Simulation summary

## TlVO3·H2O [P2_1]
r2SCAN meta-GGA results
electron Fröhlich coupling constant α: 9.72
dimensionless Fröhlich parameter α (holes): 7.61
optical dielectric constant entering the Fröhlich polaron model: 3.73
ε_static (polaron model input): 12.3
mode-averaged longitudinal polar-optical phonon energy: 40 meV

## LiBO2 [I-42d]
r2SCAN meta-GGA results
electron Fröhlich coupling constant α: 1.79
large electron polaron binding energy: 217.1 meV
electron large-polaron effective mass: 0.755 m_0
dimensionless Fröhlich parameter α (holes): 3.32
large-polaron binding energy Ep (holes): 413.3 meV
hole large-polaron effective mass: 3.895 m_0